Computed values

When the band of the Si-O stretch of OH bonded to Mo and Si (mixed with the Si-O stretch of OH bonded to Si; one mode per cell) at the reacting site before the step O-H* + O-MoOCl3* → (O)2MoOCl2* + HCl (earlier: MoOCl4 binds at O-H and loses Cl as HCl) on amorphous SiO2 with 4.1 OH per nm² (1.5 nm² cell) is calculated with rev-vdW-DF2 (remark: such values missed their lab check in r2SCAN+rVV10; one small patch, and a learned potential made the glass), the harmonic vibrational wavenumber ν̃ is 873 cm⁻¹.
We ran DFT-r2SCAN on a N vacancy adjacent to S at the N position (VN–SN) in wurtzite GaN [P6_3mc] (charge 0, Cs symmetry, local vibrational mode: the 2nd highest of 3, in a phonon gap) (remark: its lab check passed, but had no case like this; the structure may be metastable in r2SCAN) and found that its ω_harm is 375 cm⁻¹ and its harmonic wavenumber ω for the ³⁴S-labeled defect (³⁴S replacing its own ³²S) is 366 cm⁻¹.
When the band of the wag of CH2 bonded to C and two Ru (mixed with the rock of CH3 bonded to C; one mode per cell) at the reacting site after the step ZnEt2 → ZnEt* + Et* on Ru(0001) surface with a (2×2) overlayer of O in hcp hollows at 0.25 ML coverage (1.0 nm² cell) is calculated with r2SCAN+rVV10 (remark: such values missed their lab check in r2SCAN+rVV10; the product may have lower forms), the harmonic vibrational wavenumber ν̃ is 1154 cm⁻¹.
We ran rev-vdW-DF2 on the band of the Si-H stretch of SiH bonded to B, C and two Si (one mode per cell) at the reacting site after the step BH3(g) → BH2* + H* (at the two atoms of one dimer (bare Si and bare C)) on clean Si(001)-(2×1) surface (2.4 nm² cell) (remark: the product may have lower forms) and found that its harmonic vibrational wavenumber ν̃ is 2020 cm⁻¹.
We ran DFT-PBEsol on the band of the Si-N stretch of NH2 bonded to Hf and Si (one mode per cell) at the reacting site before the step N-Hf(NH2)(NMe2)2* + NH3 → N-Hf(NH2)2(NMe2)* + HNMe2 (earlier: Hf(NMe2)4 binds at N-H and loses NMe2 as HNMe2, then NH3 replaces the grafted group's NMe2 with NH2, releasing HNMe2) on β-Si3N4(0001) with 6.0 NH2 and 6.0 NH per nm² (1.5 nm² cell) (remark: such values missed their lab check in r2SCAN+rVV10) and found that its harmonic vibrational wavenumber ν̃ is 778 cm⁻¹.
We ran r2SCAN+rVV10 on the band of the skeletal bend at N bonded to two C, Hf and Ir (mixed with the Hf-N stretch of N bonded to two C, Hf and Ir; the higher in wavenumber of 2 such; one mode per cell) at the reacting site after the step Hf(NMe2)4 → Hf(NMe2)3* + NMe2* on Ir(111) (clean) (1.0 nm² cell) (remark: such values missed their lab check in r2SCAN+rVV10; the product may have lower forms) and found that its harmonic vibrational wavenumber ν̃ is 538 cm⁻¹ and its harmonic vibrational frequency upon H-to-D isotopic substitution is 473 cm⁻¹.